First-principles data

Q: What does transition-state theory on r2SCAN+rVV10 with PBEsol's prefactor give for a single Co adatom on the Ru(0001) surface alloy with 25 at.% In in the outermost layer (remark: not checked against measurements; the slab's magnetism may be an artefact; the added element's arrangement is assumed)?
A: The adatom hop rate per path along the easy diffusion direction at 25 °C is 0.84 s⁻¹, the adatom hop rate per path along the easy diffusion direction at 100 °C is 290 s⁻¹, the adatom hop rate per path along the easy diffusion direction at 250 °C is 230000 s⁻¹ and the adatom hop rate per path along the easy diffusion direction at 400 °C is 9.4e+06 s⁻¹.

Task: estimate the transition-state theory on RPBE with r2SCAN+rVV10's prefactor result for isolated Ni(ads) on biaxially strained W(110) (ε = −3%, compressive) (remark: not checked against measurements).
Answer: adatom hop rate per path along the easy diffusion direction at 25 °C 27000 s⁻¹, adatom hop rate per path along the easy diffusion direction at 100 °C 960000 s⁻¹, adatom hop rate per path along the easy diffusion direction at 250 °C 5.7e+07 s⁻¹ and adatom hop rate per path along the easy diffusion direction at 400 °C 5.4e+08 s⁻¹

Task: estimate the transition-state theory on PBEsol with r2SCAN+rVV10's prefactor result for a single Cu adatom on 3% biaxially tensile-strained Ag(111) (remark: not checked against measurements; only a scale, as the barrier is under 3 kT).
Answer: adatom hop rate per path along the easy diffusion direction at 100 °C 1.4e+11 s⁻¹, adatom hop rate per path along the easy diffusion direction at 250 °C 3e+11 s⁻¹ and adatom hop rate per path along the easy diffusion direction at 400 °C 4.7e+11 s⁻¹

Q: What does transition-state theory on PBEsol give for a single Mo adatom on the Cu(111) surface alloy with 25 at.% Cr in the outermost layer (remark: not checked against measurements; the search for paths was incomplete; a saddle lies slightly off the traced path; a lower route may have been missed; functionals disagree on its spin; the added element's arrangement is assumed)?
A: The adatom hop rate per path along the easy diffusion direction at 25 °C is 4.2e-11 s⁻¹, the adatom hop rate per path along the easy diffusion direction at 100 °C is 1.5e-06 s⁻¹, the adatom hop rate per path along the easy diffusion direction at 250 °C is 0.25 s⁻¹ and the adatom hop rate per path along the easy diffusion direction at 400 °C is 190 s⁻¹.